Crystal; Space group; Case; Method; Remark; Result; lab value
LaSO; Cmce, #64; under +3.6% shear between [100] and [001]; vdW-DF3-opt2; -; "strain energy per atom 2.512 meV atom⁻¹; shear stress 1.154 GPa"; -
Pt2Si3; P63/mmc; +3% biaxial strain in the (10-10) plane; PBEsol; -; atomic volume 16.2 Å3/atom; -
CoCu2In3; P-3m1, #164; -; r2SCAN; -; theoretical band gap 0.00 eV; -
La3FeAl2O9; Cmmm, #65; -; r2SCAN; -; largest La–ligand distance in the first coordination shell 2.760 Å; -
lutetium oxysulfide; P-3m1, #164; -; PBEsol; -; atomic volume 15.1 Å3/atom; -
BaNi2Ge; P63/mmc, #194; -; PBEsol+DMFT; -; theoretical band gap 0.00 eV; -
Ru2CoAgAl6; Amm2, #38; under an applied pressure of 15 GPa; r2SCAN; -; "largest Ag–ligand distance in the first coordination shell 3.031 Å; volume change -7.413 %"; -
Sr6IrO; P-31m, #162; +1.6% axial strain along [0001] at fixed cross-section; r2SCAN; -; "D(E) averaged from about 0.2 eV below to about 0.2 eV above E_F 0.634 states/eV per atom; strain energy per atom 2.033 meV atom⁻¹; uniaxial stress (tension positive) 0.969 GPa"; -
W2Ir3Ru3; P-3m1, #164; -; r2SCAN; -; K_0 361 GPa; -
Ta6V2Pt; Immm, #71; -; GAM; -; D(E) averaged from about 0.2 eV below to about 0.2 eV above E_F 0.945 states/eV per atom; -
LiTlTiF6; P312, #149; +1.5% (0001) biaxial strain; EV93; -; theoretical direct gap E_g,dir 3.775 eV; -
K2SI3Br3; Fmm2; +2.4% biaxial strain in the (001) plane, other dimensions held; r2SCAN; doubtful; reciprocal of the direction-averaged inverse hole effective mass 0.875 m_0; -
iridium tetrafluoride; Fdd2, #43; (100) biaxial strain, ε_∥ = +1%, ε_⊥ = 0; HSE06; -; theoretical band gap 1.78 eV; -
Rh4CoPtAl6; P4/mmm, #123; -; PBEsol; -; magnetic moment per atom 0.01 μB/atom; -
C12H14N4O2; P21/c, #14; under an applied pressure of 3 GPa; r²SCANh; -; theoretical direct gap E_g,dir 4.077 eV; -
ordered Hf0.5Zr0.5SiAs; P4mm, #99; -; PBEsol; -; atomic volume 17.5 Å3/atom; -
C12H24MnN6O2S4; P21/c, #14; under an applied pressure of 4 GPa; rVV10; doubtful: the cell isn't fully relaxed; frequency of the lowest Γ-point optical mode (negative values denote imaginary frequencies) 32.95 1/cm; -
LiCo2SbSe4; I-42m, #121; -; MACE-MPA-0 (machine-learned potential); -; "elastic stiffness coefficient c11 43.54 GPa; elastic stiffness coefficient c12 34.53 GPa; elastic stiffness coefficient c13 33.07 GPa; elastic stiffness coefficient c33 46.77 GPa; elastic stiffness coefficient c44 -9.55 GPa"; -
Ti5Ga; Cmmm, #65; -; MACE-MPA-0 (machine-learned potential); -; frequency of the lowest Γ-point optical mode (negative values denote imaginary frequencies) 125.8 1/cm; -
Al4ZrGeO10; Amm2; -; TASK; -; electron effective mass m* 0.82 m_0; -
Zn3SnHg2S6; P1; -3.6% uniaxial strain along [100], other dimensions held; DD-r²SCANH; -; theoretical band gap 1.48 eV; -
Fe4TiSi3; P4/mmm, #123; +2% (001) biaxial strain; AM05; -; D(E) averaged from about 0.2 eV below to about 0.2 eV above E_F 0.259 states/eV per atom; -
In8C4S2TeSe; Imm2; -; HSE06; doubtful: it includes the strain energy of another functional's geometry; enthalpy of formation 0.49 eV/atom; -
N-niobium pentoxide; -; +3% (100) biaxial strain; PBEsol; -; electron effective mass m* 0.63 m_0; Nb2O5 (α): electron mass = 4 m_e (oxygen-deficient, n-type, Seebeck effect)